When Tl<sub>3</sub>AsSe<sub>4</sub> in Pnma, no. 62 is calculated with r²SCAN+rVV10, the shear modulus is 7 GPa and the Young's modulus is 19 GPa. When ScInGaAlO<sub>6</sub> in Pna2<sub>1</sub>, no. 33 (no spin) is calculated with r²SCAN, the calculated least direct gap is 3.64 eV.